Simulation summary

Compound  Symmetry  System  Method  Remark  Result
the reaction Rh(acac)(CO)2* → Rh(CO)2* + acac* on Rh(211) precovered with 7.3 CO per nm²  -  1.78 nm² cell, acac: acetylacetonate  RPBE//rev-vdW-DF2  it binds differently on the clean surface  energy of the transition state less that on the clean surface, both relative to the gas 3.07 eV
niobium disilicide  P6_222, hexagonal  beryllium diffusion via vacancies, occupying the Si lattice site, associated with a missing Si atom  PBEsol on r2SCAN geometries  not checked against measurements; activation energies built on it missed their lab check  migration barrier (within the (001) plane) 0.89 eV; upper bound on the migration barrier (in all three dimensions) 1.08 eV; top of the highest hop in which the guest moves (above the lowest guest-vacancy pair) 0.89 eV
α-cristobalite SiO2(101) with 4.9 single silanols per nm²  -  reaction O-Y(C5H5)2* + H2O → O-Y(C5H5)(OH)* + CpH (co-reactant's ligand exchange; following O-H* + YCp3 → O-Y(C5H5)2* + CpH; the grafted Y is bonded to one O and one OH of the surface), 1.63 nm² cell  transition-state theory on r2SCAN+rVV10  this method missed its lab check on barriers; the products lie above the transition state  log10 of the rate of crossing the barrier in s⁻¹ (from the gas at 1 Torr, per free site, 300 °C) 3.0; log10 of the rate of crossing the barrier in s⁻¹ (from the gas at 1 Torr, per free site, 400 °C) 2.9; log10 of the rate constant of crossing the barrier in s⁻¹ (from the adsorbed state, 100 °C) 0.0; log10 of the rate constant of crossing the barrier in s⁻¹ (from the adsorbed state, 200 °C) 2.4; log10 of the rate constant of crossing the barrier in s⁻¹ (from the adsorbed state, 300 °C) 4.0; log10 of the rate constant of crossing the barrier in s⁻¹ (from the adsorbed state, 400 °C) 5.0
bare Au(111) surface  -  ordered monolayer of the sulfonic acid C8H18O3S (R-SO3H → RSO3* + ½ H2, R = octyl)  rev-vdW-DF2  this kind of calculation missed its lab check; without the herringbone reconstruction  packing density with the lowest energy per molecule (out of 3.43, 3.92 and 4.58) 4.58 molecules/nm²